r2SCAN ΔSCF on HSE06 geometries gives a Ge atom (bonded to 1 Si at 2.41 Å and 2 Ge at 2.48 to 2.50 Å; 2.0 Å from the defect's centre; 6.1 Å into the Si0.5Ge0.5 from the interface) at a Si vacancy (charge -2; 4.9 Å into the Si0.5Ge0.5 from the interface) in a stack of fully strained Si0.5Ge0.5 epilayer on (001)-oriented silicon (remark: atoms' shifts narrowly missed their lab check; one small model of the interface) a core-level Ge 2p binding-energy shift (relative to the same atom without the defect) of -1.13 eV.

HSE06-D3(BJ) on r2SCAN+rVV10 geometries predicts that 1H-MoS2 monolayer (free-standing) with one upper-face S replaced by O, plus one Cl atom (final site for approach from above) has a net spin moment of 1 μB and a theoretical gap between the filled and empty levels at Γ (in a periodic sheet of 81 atoms) of 1.36 eV.

B3LYP-D4/C-PCM gives the first intermediate in the aqueous cleavage of the Zr-O bond of Zr(OH)3-OZr(OH)3 (a cluster model of ZrO2) by F⁻ (2 further explicit waters, etchant at 1 mol/L, a path on which the metal first binds the new group; at this point: with the bond whole and a new group other than water on the metal) a Zr-O distance (bond to the leaving group) of 2.023 Å, a Zr-F distance (new bond) of 2.010 Å and an angle between the new bond and the bond to the leaving group of 97 degrees.

PBEsol ΔSCF on r2SCAN+rVV10 geometries predicts that a Ti atom (in C8H19O3Ti; bonded to 3 O, and to 2 O of the surface) of the adsorbed product of the step O-Ti(OtBu)3* + H2O → O-Ti(OH)(OtBu)2* + tBuOH (earlier: Ti(OtBu)4 binds at O-H and loses OtBu as tBuOH) on anatase TiO2(001) hydroxylated to 4.7 terminal OH groups/nm² (adsorption density 0.78 nm⁻²) (remark: not checked against measurements; the real surface's full reconstruction is left out; the product may have lower forms; less sure for a transition metal in a compound) has a core-level Ti 2p3/2 binding-energy shift (relative to Ti bonded to 4 O in gaseous Ti(OtBu)4) of 0.69 eV.

rev-vdW-DF2 gives an untwisted (0°) GaSe bilayer with AbbA BccB interlayer registry (under a normal load of 2 GPa, stacking sequence read from the bottom, uppercase = anion) (remark: not checked against measurements; sensitive to the choice of valence shells) an interlayer spacing between the facing atomic planes of 2.918 Å.

HISS predicts that N substituting for O, with H added, near the a-Al2O3/a-InGaZn4O7 interface (depth in a-InGaZn4O7 = 2.2 Å, relative to interface 1) (remark: one site in one model; the passivant doesn't stay bonded at the defect; its depth differs with its charge; not checked against measurements) has a binding energy (positive if bound) relative to a free H atom (charge +1 before and after) of 4.90 eV.

DD-r2SCAN predicts that substitutional Co on the Si site (CoSi) in sinoite (disilicon dinitride oxide) (overall spin moment 6 μB when the defect charge is +1, 5 μB when it is 0) (remark: such barriers missed their lab check, and real ones can be far lower) has a Marcus capture barrier (hole capture at charge 0) of 0.03 eV.

harmonic transition-state theory on r2SCAN+rVV10//rev-vdW-DF2 predicts that the splitting of surface-bound SiH2I2 into surface-bound SiH2I and I on the Ni/Si-terminated (111) face of NiSi already carrying 6.9 adsorbed chlorine atoms per square nanometer (slab area 1.16 × 10⁻¹⁴ cm² per cell) (remark: the same calculation in rev-vdW-DF2 missed its lab check on clean surfaces' barriers; the barrier may be too low, as DFT didn't follow the whole path) has a log10 of the backward rate constant in s⁻¹ (300 °C, per site at unit coverages) of -2.7 and a log10 of the reaction probability per collision from the gas (300 °C, if the layer doesn't block it) of -12.0.

HSE06-D3//r2SCAN+rVV10 predicts that O2 on Si-H- and NH-terminated β-Si3N4(0001) (6.0 and 6.0 per nm², respectively) (non-dissociative adsorption, θ = 0.67 nm⁻²) (remark: not checked against measurements; at best metastable, as a reacted form is lower in r2SCAN+rVV10; a bond of the surface opens) has an adsorption energy (negative if bound) of -1.72 eV.

RPBE on r2SCAN geometries predicts that La diffusion by exchange with a vacancy in niobium trialuminide in I4/mmm, tetragonal (on the Al sublattice, in a pair with one Al vacancy) (remark: the same calculation in r2SCAN missed its lab check) has an activation energy of diffusion at a fixed vacancy concentration of 1.42 eV.

G0W0@ωB97X-D3(BJ)//ωB97X-D3(BJ) gives gaseous Te(vinyl)Cl (name: chloro(vinyl)tellurium) (remark: not checked against measurements) a binding energy of occupied level 2 (counted from the highest, with levels of like energy grouped) of 11.0 eV, a binding energy of occupied level 3 (counted from the highest, with levels of like energy grouped) of 11.1 eV, a binding energy of occupied level 4 (counted from the highest, with levels of like energy grouped) of 12.3 eV, a binding energy of occupied level 5 (counted from the highest, with levels of like energy grouped) of 12.4 eV, a binding energy of occupied level 6 (counted from the highest, with levels of like energy grouped) of 13.0 eV and a binding energy of occupied level 7 (counted from the highest, with levels of like energy grouped) of 14.9 eV.

r²SCAN gives Al-substituted cubic ZnS (F-43m) ([Al] = 1.6×10²¹ cm⁻³, 6.25% of Zn sites) (ordered neutral dopants, r2SCAN lattice parameters of the pristine host, site symmetry -43m) (remark: not checked against measurements) a mean nearest-neighbor distance of Al of 2.279 Å, a displacement of Al from the lattice site of 0.00 Å and a mean nearest-neighbor distance of the replaced atom in the undoped host of 2.334 Å.

DFT-LDA predicts that polar orthorhombic (Pca21) Hf0.5Zr0.5O2 with Y on 6.25% of the cation sites and Ta on 6.25% of the cation sites ((001) film at -2% biaxial strain, one quasi-random Hf14Zr14Y2Ta2O64 cell, uniform polarization reversal with oxygen crossing the cation planes, through Pbcm) (remark: not checked against measurements) has a switching barrier of 126.2 meV per formula unit, an energy of the reversed state relative to the start, with the dopants left in place of -0.4 meV per formula unit and a spontaneous polarization (half the charge switched along c) of 67.0 μC/cm².

harmonic transition-state theory on rev-vdW-DF2 predicts that F transfer to the surface (TaF5* → TaF4* + F*) on the Si-terminated TaSi2(10-12) slab with a preadsorbed Ta layer of 17.7 atoms nm⁻² (slab area 1.53 × 10⁻¹⁴ cm² per cell) (remark: this method missed its lab check on clean surfaces' barriers; an adsorbed state may be short-lived; the layer has a lower arrangement that the search missed; the surface itself rearranges; a lower path, on which other bonds change too, may exist; may be too fast, as any rise to the separated fragments isn't counted) has a log10 of the forward rate constant in s⁻¹ (200 °C) of 6.9, a log10 of the forward rate constant in s⁻¹ (300 °C) of 7.9 and a log10 of the forward rate constant in s⁻¹ (400 °C) of 8.6.

ωB97M-V//r2SCAN+rVV10 predicts that the reaction O-AlEt2* + O3 → O-AlEt(CH2CH2-OOOH)* (oxidant's insertion; following O-H* + AlEt3 → O-AlEt2* + C2H6; the grafted Al is bonded to one O and one OH of the surface) on α-cristobalite SiO2(101) terminated by 4.9 non-geminal single silanol groups per nm² (slab model with a 1.63 nm² lateral cell) (remark: not checked against measurements; a structure isn't fully relaxed; an electron probably moves on adsorption; its electronic state is in doubt; the surface has already gained unpaired spins) has an adsorption energy before reaction (negative if bound) of -1.28 eV.

RPBE on r2SCAN+rVV10 geometries gives a ferroelectric Pca2_1 Hf0.5Zr0.5O2(001) film sandwiched between Mo(110) electrodes under short-circuit conditions (film of 8 cation layers, cation-ordered alloy, lattice-matched bcc Mo, sharp interfaces and one domain, cubic fluorite as the P = 0 reference, first metal plane of the top electrode made of W, P up, toward the top interface) (remark: not checked against measurements) an out-of-plane electric field in the film (negative if it opposes the polarization) of 2.4 MV/cm.

RPBE//r2SCAN+rVV10 predicts that the ligand transfer F* + AlCl(CH3)2 → CH3* + AlFCl(CH3), which hands CH3 to a top Ba atom (originally bonded to 7 F) on BaF2(111) (periodic surface cell, 1.48 nm² in area) (remark: not checked against measurements) has an adsorption energy before reaction (negative if bound) of -1.04 eV, a reaction energy (from the separated reactants to the separated products) of 1.31 eV, a reaction energy (from the separated reactants to the adsorbed products, before desorption) of -0.02 eV and a desorption energy of the gaseous product of 1.33 eV.

rev-vdW-DF2 gives AlH3(N(CH3)3) adsorbed on Al-terminated γ-TiAl(110) precovered with 17.5 Al per nm² (1.37 nm² cell) a net Bader charge on the adsorbate of -0.95 e, a work function change on adsorption of -1.33 eV and a highest harmonic wavenumber of the adsorbate of 3047 cm-1.

r2SCAN+rVV10 predicts that a slab model of the monoclinic ZrO2 (001) surface (P21/c, free-standing, 6 cation layers) (2×1 cell, bare, 2 Lu on Zr sites and 1 O vacancy per 54 Å² cell, dopants in the outermost cation layer) (remark: not checked against measurements) has a mean change on doping in the bond vectors of cation layer 1 (counted from the face near the dopants) of 0.63 Å, a mean change on doping in the bond vectors of cation layer 2 (counted from the face near the dopants) of 0.30 Å, a mean change on doping in the bond vectors of cation layer 3 (counted from the face near the dopants) of 0.14 Å, a mean change on doping in the bond vectors of cation layer 4 (counted from the face near the dopants) of 0.08 Å, a mean change on doping in the bond vectors of cation layer 5 (counted from the face near the dopants) of 0.05 Å and a mean change on doping in the bond vectors of cation layer 6 (counted from the face near the dopants) of 0.05 Å.

r2SCAN with a full core hole predicts that an O atom (of a hydroxyl; neighbours Zn at 2.06 Å (which has 4 O), In at 2.23 Å (6 O), In at 2.28 Å (5 O); H at 0.982 Å; 0.98 Å from the defect) at interstitial H (charge +1; as a hydroxyl; nearest metals In at 2.4 Å, Zn at 2.5 Å, In at 2.6 Å, Zn at 2.9 Å and In at 3.2 Å) in amorphous In-Zn mixed oxide with a molar In-to-Zn ratio of 5:1 (remark: such values missed their lab check; a learned potential made the glass) has a shift of the onset of the O K-edge absorption (relative to the same atom without the defect) of 1.89 eV and a shift of the centroid of the O K-edge absorption (relative to the same atom without the defect) of 0.86 eV.

r2SCAN+rVV10 gives Br-covered GaAs(110) at a coverage of 4.4 Br atoms/nm², starting from the clean surface (periodic surface cell, 1.35 nm² in area) (remark: a rebuilt layer, which a real surface needn't reach) a number of broken back bonds in the cell of 3.

HSE gives a Ga vacancy near the SiO2/GaN interface, polar faces (1.2 Å into the GaN from interface 2, the N face, (000-1), of GaN against SiO2, at a site bonded to 4 N, Fermi level at the VBM of GaN, against α-Ga) (remark: one site in one model; includes a wider rearrangement of the stack; not converged with the cell's size; a hybrid's energy for a metal is a doubtful reference; not checked against measurements) a formation energy (charge +4) of 1.75 eV, a formation energy (charge +3) of 1.26 eV, a formation energy (charge +2) of 2.34 eV, a formation energy (charge +1) of 3.80 eV and a formation energy (charge 0) of 5.39 eV.

HSE gives the complex formed by a Ga vacancy defect and substitutional Hf on the Ga site (VGa–HfGa) in β-gallium sesquioxide in C2/m, monoclinic (at Ga sites with 4 O neighbors (average 1.84 Å) and 4 O neighbors (average 1.84 Å), spin moment 2 μB in the +2 charge state and 1 μB in the +1 charge state) (remark: one charge is never the lowest (negative U); the pair isn't bound at some charges) a transition level above valence band (+2/+1) of 1.24 eV and a transition level below conduction band (+2/+1) of 2.97 eV.

rev-vdW-DF2 predicts that BH3 adsorbed on Rh(211) precovered with 1.7 hfac per nm² (1.78 nm² cell, hfac: hexafluoroacetylacetonate) (remark: the layer has a lower arrangement that the search missed; the search may have missed a lower arrangement of the layer) has a shortest bond from adsorbate B to surface Rh of 2.10 Å, a shortest bond from adsorbate H to surface Rh of 1.82 Å and a B-H bond length within the adsorbate of 1.31 Å.